r²SCAN predicts that NiAl [Pmmn] has a formation enthalpy of -0.61 eV/atom. In the lab, NiAl (β′, Pm-3m) shows a formation enthalpy of -118 kJ/mol (298 K).